Computed values

PET-OMAD-S (machine-learned potential) predicts that the monoclinic Pt2Ni3Al5 (110) surface (P2/m) (5.4 Å film) has a surface energy per unit area of 1.9 J/m2.
PET-OMat-S (machine-learned potential) predicts that the trigonal SrVZnF6 (11-20) surface (P312) (5.4 Å film) has a surface energy per unit area of 0.5 J/m2.